bare β-Ga2O3 (010) surface, surface O atom (bonded to Ga, and to Si of the adsorbate; 0.3 Å above the adsorbate-free surface's top heavy atom) beside reacted SiHCl3 (split into Cl2HSi (on Ga and O) and Cl (on Ga)), surface concentration Γ = 0.73 nm⁻² / r²SCAN+rVV10 (remark: the surface is metastable, as it has a lower form; other products may be lower) / bonded O–Ga distance: 1.88 Å / bond length between surface O and adsorbate Si: 1.61 Å